Calculations on the reaction O-[C8H11O2Si]* + MoCl5 → O-MoCl4* + [C8H11O2Si]Cl at a full inhibitor layer of trimethoxy(phenyl)silane (bound by SiPh(OMe)3 + H* → SiC8H11O2* + CH4O; 2.1 per nm²), less one molecule per cell, on amorphous SiO2 with 4.1 OH per 100 Å² of surface (1.45 nm² cell, gas at 10 Pa) with transition-state theory on HSE06-D3(BJ)//r²SCAN+rVV10 (remark: not checked against measurements; one patch of a glass that a learned potential made; the reference layer relaxed to a lower form; the slab has a lower form; with estimated vibrations) yield a common logarithm of the forward reaction rate coefficient (per second, from the adsorbed state) at 400 °C of -7.1.
Calculations on the reaction N-H* + Ru(tmm)(CO)3 → N-Ru(CO)3(tmm·H)* (Ru(tmm)(CO)3 = tricarbonyl(trimethylenemethane)ruthenium) at a full inhibitor layer of trichloro(propyl)silane (bound by Si(nPr)Cl3 + H* → SiC3H7Cl2* + HCl; 2.6 per nm²) on amorphous Si3N4 with 4.3 NH2 and 4.3 NH per nm² (1.16 nm² cell, gas at 10 Pa) with transition-state theory on optB88-vdW//r²SCAN+rVV10 (remark: not checked against measurements; a higher saddle may lie on the way; from a constrained structure, not a true saddle; its edge-sharing tetrahedra may be unusually reactive; one patch of a glass that a learned potential made; the slab has a lower form; with estimated vibrations) yield a common logarithm of the forward reaction rate coefficient (per second, from the adsorbed state) at 250 °C of -14.1.